{"compound": "Sr2TeBrCl", "space_group": "P3m1", "method": "HSE06+D3(BJ)", "highest zone-center phonon frequency of the computed cell [1/cm]": 184.0, "energy relative to the composition-weighted average of Sr2TeBr2 and Sr2TeCl2 in their P-3m1 forms [meV/atom]": 5.685}
{"compound": "Al4PAs3", "space_group": "R3m", "system": "at 2 GPa", "method": "DFT-PBEsol", "min. optical phonon freq. at Γ (imag. as negative) [1/cm]": 57.40, "lattice thermal conductivity at room temperature, averaged over x, y and z [W/m-K]": 46.48, "lattice contribution to the thermal conductivity normal to the c axis at room temperature [W/m-K]": 50.73, "orientation-averaged phonon thermal conductivity at room temperature for isotopically pure material [W/m-K]": 46.48}
{"compound": "Ca2BaTe3", "space_group": "P-3m1, trigonal", "method": "DFT (r2SCAN)", "E_form [eV/atom]": -1.96}
{"compound": "NbS2IBr", "space_group": "P-1", "method": "r2SCAN+D3(BJ)-ATM", "volume [Å3/atom]": 26.9}
{"compound": "SrCa3S4", "space_group": "P4/mmm", "system": "-1.5% uniaxial strain along [110]", "method": "PET-OMat-S (machine-learned potential)", "remark": "without LO-TO splitting", "ω_max(Γ) [1/cm]": 277}
{"compound": "Nb3MoS8", "space_group": "R3m", "method": "rVV10", "second-order elastic constant C33 [GPa]": 54.23, "second-order elastic constant C44 [GPa]": 10.27, "highest zone-center phonon frequency of the computed cell [1/cm]": 373.6, "Poisson's ratio (Hill)": 0.272}
{"compound": "BaPtP2", "space_group": "P2/m", "method": "DFT-PBEsol", "remark": "doubtful", "ρ(300 K) [μΩ cm]": 43.0}
{"compound": "Ga3AlSbAs3", "space_group": "Pmm2, orthorhombic", "method": "DFT (LDA)", "remark": "doubtful", "average electron effective mass [m₀]": 0.04}
{"compound": "MnGa", "space_group": "Cmcm, orthorhombic", "system": "+1.2% shear strain between [100] and [010]", "method": "PBEsol+DMFT", "largest paramagnetic-state d-shell local moment at long times [Bohr magnetons]": 3.129, "largest instantaneous d-shell magnetic moment [Bohr magnetons]": 3.378}
{"compound": "SrPt2Au3", "space_group": "P6/mmm, hexagonal", "method": "DFT (r2SCAN)", "a-axis lattice constant [Å]": 5.602, "c lattice constant [Å]": 4.469, "density ρ [g/cm^3]": 14.61, "average nearest-neighbor distance ⟨dNN⟩ [Å]": 2.838}
{"compound": "Na2YKI5Br", "space_group": "P1, triclinic", "method": "PET-OMat-S (machine-learned potential)", "polycrystalline shear modulus in the Voigt-Reuss-Hill approximation [GPa]": 3.94, "E_Hill [GPa]": 10.22, "Poisson's ratio (Hill)": 0.296, "longitudinal wave speed cL in a polycrystal [km/s]": 1.993, "polycrystalline shear wave velocity [km/s]": 1.072, "elastic Debye temperature θD [K]": 101.7}
{"compound": "Hf2PtS4Se2", "space_group": "P3m1, trigonal", "method": "rVV10", "E_form [eV/atom]": -1.19}